As measured, CuFeS2 (tetragonal, I-42d) has a formation enthalpy of -190.4 kJ/mol (298 K).
Task: estimate the PET-OMat-S (machine-learned potential) result for copper iron disulfide (space group P4̄m2).
Answer: formation energy -0.3 eV/atom

Q: What does r²SCAN give for GePtO₄ (space group I4₁md)?
A: The formation energy is -1.2 eV/atom.

Q: What does r²SCAN+rVV10 give for HfSnVS₆ (space group P312) (remark: doubtful: it includes the strain energy of another functional's geometry)?
A: The formation energy is -1.1 eV/atom.

Task: estimate the GGA-PBEsol result for CeAg3Sb2 (space group P-3m1).
Answer: formation energy -0.3 eV/atom